Calculations on Zr2CS MAX phase (P6_3/mmc) ((11-20) in-plane biaxial strain of +2.4%) with PET-OMAD-S (machine-learned potential) yield an energy relative to the unstrained cell of 16.63 meV/atom and a mean in-plane stress, positive in tension of 7.163 GPa.

With DFT (PBEsol), we obtain for intermetallic AuCuSn2 (P-3m1) a formation energy of -0.15 eV per atom.

Calculations on Pb2ZrSnO6 (I4mm) with WC (remark: doubtful: it includes the strain energy of another functional's geometry) yield a formation energy of -2.01 eV per atom.

With DFT (PBEsol), we obtain for Zn4SSe3 (Pm) a formation energy of -0.69 eV per atom.

Calculations on the thallium calcium fluoride TlCaF3 (Pm-3m) with DFT (PBEsol) yield a shear modulus (Hill average) of 25.37 GPa, a Young's modulus (Hill average) of 66.34 GPa, an elastic constant C11 of 119.4 GPa, an elastic constant C12 of 26.48 GPa and an elastic constant C44 of 16.51 GPa.

Calculations on the calcium aluminum zirconium oxide CaAl2ZrO6 (R32) with DFT (PBE) yield a hole mass (harmonic mean over directions) of 1.006 m_e.

Calculations on a 2D slab of In2TeSe with r2SCAN+D3(BJ) yield a hole mass (harmonic mean over directions) of 0.238 m_e.

Calculations on the indium aluminum oxide InAlO3 (C2/m) (P = 4 GPa) with SevenNet-l3i5+D3(BJ) (machine-learned potential) yield a volume of 11.7 Å³ per atom.

Calculations on HfVO4 (P21) (+3% biaxial strain in the (010) plane, other dimensions held) with DFT (PBEsol) yield a magnetic moment of 0.17 μB per atom.

With PBEsol+D3(BJ), we obtain for CuAu-ordered InGaSb2 (P-4m2) a volume of 30.3 Å³ per atom.

Calculations on the potassium lithium tantalum oxide KLiTa2O6 (R32) with SevenNet-0 (machine-learned potential) (remark: without LO-TO splitting) yield a highest zone-center phonon of 912 cm⁻¹.

With AM05, we obtain for M'-LuTaO4 (P2/c) (+1.5% uniaxial strain along [010]) a hole mass (harmonic mean over directions) of 2.401 m_e.